DFT results

compound & space group & method & remark & net magnetization [μB per atom] \\
\hline
Tl2VO3 & Pnma & r2SCAN+U & the magnetic order is undecided & 0.2 \\
GaMoO3 & R3m & r2SCAN+U & - & 0.0 \\
Fe4CoCu & P3m1 & DFT (r2SCAN) & - & 2.1 \\
Sr2HfO4 & P42/ncm & DFT (r2SCAN) & - & 0.0 \\
Pd4Be3Si & R3 & DFT (r2SCAN) & - & 0.0 \\
indium orthovanadate & Cmcm & r2SCAN+rVV10 & - & 0.0 \\
CaPt2AuB & Pmm2 & DFT (r2SCAN) & - & 0.0 \\
NaSiB3 & R-3m & r2SCAN+rVV10 & - & 0.0 \\